Calculated properties

Compound	Functional	Remark	Result
one adsorbed Cu atom at an A-type step (square microfacet) of Cu(111) with an alternating Cu–Ru step edge	transition-state theory on RPBE with PBEsol's prefactor	the same calculation in r2SCAN+rVV10 missed its lab check on barriers; the added element's arrangement is assumed; the prefactor is assumed, and may be tenfold off; only a scale, as the barrier is under 3 kT	rate per path of descending the step by exchange (400 °C) 1.3e+11 s⁻¹
a single Rh adatom at an A step (with a square microfacet), with Si in every second site of its edge, of Rh(111)	transition-state theory on RPBE with PBEsol's prefactor	the same calculation in r2SCAN+rVV10 missed its lab check on barriers; the adatom is metastable, as it's lower once it enters or rearranges the surface; the added element's arrangement is assumed; the prefactor is assumed, and may be tenfold off	rate per path of descending the step by exchange (25 °C) 5.5e+10 s⁻¹